Calculated properties

Gd-Mg-Bi compound Gd₂Mg₈Bi₇ [#166] | r2SCAN+rVV10 | atomic volume 28.5 Å³/atom
Pt2RhGa [I4/mmm], no spin | DFT (r2SCAN) | atomic volume 14.6 Å³/atom
GeMg₄Ni₂O₈ [#139] | hybrid DFT (HSE06) | formation energy from the elements -2.27 eV atom⁻¹
strontium cobalt oxide Sr₂CoO₄ [#40] | r2SCAN+U | calculated minimum direct band gap 1.79 eV